Simulation summary

* Co adatom on freestanding pristine h-BN monolayer, biaxially stretched by 6%: HSE06+rVV10 on r2SCAN+rVV10 geometries (remark: the same calculation in r2SCAN+rVV10 missed its lab check) binding energy at the most stable site, relative to the free atom (positive = bound) 0.46 eV, saddle-point energy for passing through, measured from the free-atom limit 1.89 eV